{"formula": "Ba2Pd6Sb", "sg": "C2/m", "case": "(001) surface", "xc": "r2SCAN", "surface energy [J/m²]": 0.7}
{"formula": "CsAu4InS4", "sg": "P4_2/nmc", "case": "(001) surface", "xc": "r2SCAN+rVV10", "surface energy [J/m²]": 0.5}